r²SCAN with HSE06 band edges predicts that Co on Mg's site in MgCdSi2P4 in I-4 has an E(0/+) - E_VBM of 0.26 eV, a donor ionization energy (0/+) of 1.85 eV, an acceptor ionization energy (-/0) of 1.59 eV and an E_CBM - E(-/0) of 0.53 eV.

r²SCAN predicts that the (131) surface of CaO6PdPt2 in Cmmm (terminated by O over CaPtO2, from the bulk band edges) has an IP of 5.36 eV.

r²SCAN gives the (10-11) surface of Nb3NiS6 in P6322 (terminated by a half layer of Nb over S, S, Nb, S and Ni) a work function φ of 4.46 eV.

DD-RSH-CAM gives a N substitutional on S in AcFS in P4/nmm an acceptor ionization energy (-/0) of 2.13 eV and an E_CBM - E(-/0) of 1.45 eV.

r²SCAN with HSE06 band edges predicts that a N substitutional on O in GaMgO4Sc in Imma (crystallographic site 8i, (x, y, z) = (0.24, 0.25, 0.0)) has an E(0/+) - E_VBM of 1.35 eV, a donor ionization energy (0/+) of 3.43 eV, an acceptor ionization energy (-/0) of 2.27 eV and an E_CBM - E(-/0) of 2.51 eV.

r²SCAN+rVV10 predicts that the (001) surface of Eu3Bi2S4F4 in I4/mmm (ending in BiS over S) has an outward relaxation of surface Bi atoms relative to the slab center of -0.08 Å and an outward relaxation of surface S atoms relative to the slab center of -0.13 Å.

r²SCAN with HSE06 band edges predicts that a Sr vacancy defect in O5PdSr2Zn in Cmc21 (Wyckoff position 4a at (0, 0.1, 0), chemical potentials set by the host's decomposition phases) (remark: further charges may be stable) has a formation energy ΔEf with the Fermi level at the center of the bandgap of 2.36 eV.

HSE06 gives the (100) surface of ordered Mg0.125Cd0.875Te in F-43m (terminated by a half layer of Cd over 4 Te, from the bulk band edges) an electron affinity of 3.86 eV.

r²SCAN with HSE06 band edges gives a Br substitutional on Se in FeSbSe in P21/c an unpaired electron count at charge +1 of 0.00 and an unpaired electron count at charge 0 of 1.

HSE06 gives a N substitutional on O in O5Te2 in P21 (at (0.03, 0.65, 0.1), Wyckoff 2a) an E(2+/3+) - E_VBM of 0.66 eV, an E_CBM - E(2+/3+) of 2.50 eV, an acceptor ionization energy (-/0) of 1.60 eV and an E_CBM - E(-/0) of 1.56 eV.

r²SCAN predicts that the (100) surface of Cu2HgSiSe2S2 in C2 (ending in half a plane of Cu over Se) has a surface energy per unit area of 0.31 J/m2.

r²SCAN gives the (001) surface of N2Ti5 in C2/c (terminated by Ti over Ti and N) an outward relaxation of surface Ti atoms relative to the slab center of -0.49 Å.

r²SCAN+U gives the (100) surface of MnSc2O4 in Fd-3m (ending in half a plane of Mn over 2 O) a surface energy per unit area of 1.33 J/m2.

DD-RSH-CAM predicts that a Nb substitutional on Ti in cubic O3SrTi (remark: The perfect crystal gains by a distortion that a defect or a carrier set off in another calculation, so it is probably unstable at 0 K, and these numbers are for the undistorted form) has a ZPL (h⁺ capture at q = 0) of 4.07 eV, a relaxation energy for hole capture in charge state 0 of 0.74 eV, a mean phonon energy of the q → q + 1 hole-capture transition with q = 0 of 99 meV, a lower bound to the Huang-Rhys S factor for hole capture at a centre in charge state 0 of 7.5, a classical barrier for nonradiative hole capture in charge state 0 of 3.73 eV and a free-to-bound emission peak (radiative hole capture, initial q = 0) of 3.32 eV.

HSE06 predicts that a Nb substitutional on Zr in CsKS3Zr in C2/c has an E(0/+) - E_VBM of 1.64 eV, a donor ionization energy (0/+) of 1.36 eV, an acceptor ionization energy (-/0) of 2.64 eV and an E_CBM - E(-/0) of 0.36 eV.

r²SCAN predicts that a neutral In vacancy defect in In2PtSr in Cmcm (indium-rich environment) has an E_form of 1.57 eV.

r²SCAN with HSE06 band edges predicts that Tm on Ag's site in β-AgVO3 in Cm (site 2a at 0.3 0 0.91) (remark: further charges may be stable) has a photoluminescence linewidth at 300 K for recombination of a valence-band hole with the defect in charge state +1 of 0.38 eV.

r²SCAN with HSE06 band edges gives a F substitutional on S in S3TaTl in Pnma (4c site (0.25, 0.25, 0.79), most favorable growth conditions for this defect) a formation energy ΔEf with the Fermi level at the center of the bandgap of -0.18 eV.

r²SCAN+rVV10 with HSE06 band edges predicts that a La substitutional on Ca in ordered Sr0.25Ca0.75Te in Cmmm (4f position, fractional coordinates 0.25, 0.25, 0.5, optimal growth conditions for forming this defect) has a formation energy ΔEf with the Fermi level at the center of the bandgap of -0.49 eV.

r²SCAN predicts that a neutral Co vacancy defect in Co2Zn11 in I-43m (cobalt-rich environment) has an E_form of 0.77 eV.

r²SCAN with HSE06 band edges predicts that a Gd substitutional on Sr in Au2O4Sr in I41/a (remark: further charges may be stable) has a non-4f unpaired-electron count for net charge +1 of 0.00 and a non-4f unpaired-electron count for net charge 0 of 1.

DD-RSH-CAM predicts that interstitial H in As4Si2Sr3 in C2/c has an E(-/+) - E_VBM of 1.15 eV and an E_CBM - E(-/+) of 0.44 eV.

r²SCAN with HSE06 band edges predicts that an Al substitutional on Mg in BiMgO5V in P21/c (remark: further charges may be stable) has a ZPL (h⁺ capture at q = 0) of 3.26 eV, a relaxation energy for hole capture in charge state 0 of 0.98 eV, a mean phonon energy of the q → q + 1 hole-capture transition with q = 0 of 79 meV, a lower bound to the Huang-Rhys S factor for hole capture at a centre in charge state 0 of 12.4, a classical barrier for nonradiative hole capture in charge state 0 of 1.33 eV and a free-to-bound emission peak (radiative hole capture, initial q = 0) of 2.28 eV.

r²SCAN+rVV10 with HSE06 band edges predicts that a Co substitutional on Mg in ordered Mg0.4Cd0.6Se in I-4m2 has an E(0/+) - E_VBM of 0.14 eV and a donor ionization energy (0/+) of 2.12 eV.